Computed values

N12 run on trigonal Pd2Cd5In (P3m1) (remark: doubtful: the cell and its end members may not have kept one structure) finished: mixing energy relative to PdIn3 and PdCd3 in the Cmcm structure = -5.432 meV atom⁻¹
SCAN run on orthorhombic Pd2Cd3In3 (Amm2) (remark: doubtful: it includes the strain energy of another functional's geometry) finished: mixing energy relative to PdIn3 and PdCd3 in the Cmcm structure = -5.008 meV atom⁻¹